Calculated properties

Formula, Case, Method, Remark, Migration barrier of the pair of substitutional F and a vacancy on Rh sites (along [-101]) [eV]
F diffusion along the coincidence interface of Rh(111) with bcc Ta(110), "matched at 6:5 surface cells, rotated by 19.5°, Ta strained by -0.4% and -2.4%", r2SCAN, "this method missed its lab check; an idealized interface; metastable, as the host can rebuild around the defect; may depend on the cell's width", 1.28